Task: estimate the harmonic transition-state theory on RPBE//rev-vdW-DF2 result for the reaction Mo(N(CH3)2)2(NH)* + H* → Mo(N(CH3)2)(NH)* + HN(CH3)2* on Mo/N-terminated β-Mo2N(001) (remark: the saddle is only one stage's, and another may be higher; DFT didn't follow the whole path).
Answer: log10 of the forward rate constant in s⁻¹ (200 °C, per site at unit coverages) -3.1, log10 of the forward rate constant in s⁻¹ (300 °C, per site at unit coverages) 0.0, log10 of the forward rate constant in s⁻¹ (400 °C, per site at unit coverages) 2.1 and log10 of the backward rate constant in s⁻¹ (300 °C, per site at unit coverages) -2.2

Task: estimate the r2SCAN+rVV10 result for the reaction [C4H11O3P]* + Ru(tmm)(CO)3 → [C4H11O3P]Ru(tmm)(CO)2* + CO (Ru(tmm)(CO)3 = tricarbonyl(trimethylenemethane)ruthenium) at a full inhibitor layer of butylphosphonic acid (bound by BuPO3H2 + OH* → PC4H10O3* + H2O; 3.3 per nm²) on amorphous HfO2 with 6.7 OH per nm² (1.19 nm² cell) (remark: not checked against measurements; one patch of a glass that a learned potential made).
Answer: transition-state energy (relative to the separated reactants) 1.73 eV, activation barrier (from the adsorbed state) 2.32 eV, reaction energy (from the separated reactants to the adsorbed products) 1.35 eV and reaction energy (from the separated reactants to the separated products) 1.49 eV